First-principles data

ZrCuAl5 [P4/mmm, tetragonal] by r²SCAN -> energy of formation -0.30 eV per atom